Calculations on a Si-on-N substitution (next to 4 In and 2 Y) in YIn3N4 in Pm-3m, #221 (sublattice concentration 1/16) with MACE-MPA-0 (machine-learned potential) yield a substitution energy of 3.33 eV.
With DFT (PBEsol), we obtain for a Mn-on-Mo substitution in TaMoN2 in P-3m1, #164 (sublattice concentration 1/9) a substitution energy of 0.78 eV.
With PET-OMat-S (machine-learned potential), we obtain for a substitutional Hg atom in fcc Ag (sublattice concentration 1/27) a substitution energy of 0.05 eV.
With DFT-LDA, we obtain for a N-on-C substitution (site 4 of 4) in SnSi5C4Ge2 in P3m1, #156 (sublattice concentration 1/12) (remark: doubtful: it includes the strain energy of another functional's geometry) a substitution energy of -0.65 eV.